When a sheet of CdCl2 (cadmium chloride) (biaxial in-plane strain ε = +0.8%) is calculated with LAK, the strain energy is 0.371 meV atom⁻¹ and the mean normal membrane stress (tension positive) is 0.301 N/m.